Simulation summary

## BaTe₂S [P4̄2₁m]
DFT-PBE results
remark: doubtful: the cell and its end members may not have kept one structure
excess enthalpy over a mechanical mixture of P4̄21m BaTe₃ and P4̄21m BaS₃: 136.0 meV/atom